DFT results

| compound | space group | case | theory | remark | result |
|---|---|---|---|---|---|
| SnB₂TiO₆ | R3̄, rhombohedral | - | WC | - | calculated band gap 1.9 eV |
| Pd₅AuAg₂ | P2/m, monoclinic | - | PBEsol | - | volume 15 Å³/atom |
| LaScPt₂ | Amm2, orthorhombic | keeping the LaYPt₂ lattice | PBEsol | - | lowest optical phonon at the zone centre (negative if imaginary) 43.72 cm⁻¹ |
| TaRhCoCu | F4̄3m, cubic | - | PET-OMat-S (machine-learned potential) | without LO-TO splitting | top optical phonon 217 cm-1 |
| ordered Sn₀.₁₂₅Ge₀.₆₂₅Si₀.₂₅ | Cmm2, orthorhombic | - | GFN1-xTB (tight binding) | without LO-TO splitting | top optical phonon 333 cm-1 |
| ScIn₂AlN₄ | R3̄m, rhombohedral | under 2 GPa pressure | PBEsol | - | lowest optical phonon at the zone centre (negative if imaginary) 95.62 cm⁻¹; mean lattice thermal conductivity at 300 K 7.769 W/(m K); lattice thermal conductivity across the c axis at 300 K 8.507 W/(m K); lattice thermal conductivity along the c axis at 300 K 6.294 W/(m K); mean lattice thermal conductivity at 300 K with a single isotope of each element 7.775 W/(m K) |
| TiSiC2 | P-4m2 | - | r2SCAN | - | lattice constant a 3.190 Å; lattice constant c 4.619 Å; density 3.531 g/cm³; mean distance to the nearest neighbour 1.942 Å; shortest distance from C to its first shell of neighbours 1.913 Å; longest distance from C to its first shell of neighbours 2.029 Å |
| InAlPAs | P3m1, trigonal | +3% shear deformation between [11̄00] and [0001] | HSE06 | - | calculated smallest direct gap 1.689 eV |
| In₂GaAlSb₄ | Pmm2, orthorhombic | - | evGW0@r2SCAN | - | calculated smallest direct gap 0.799 eV |
| Ti₂Mo₂Pt | I4/mmm, tetragonal | - | HSE06 | - | calculated band gap 0.0 eV |
| ZrNbW2N4 | Pmm2 | - | HSE06 | - | calculated band gap 0.0 eV |
| ScLiSTe | R3̄m, rhombohedral | - | PBEsol | - | mean electron mass 1.93 m_e |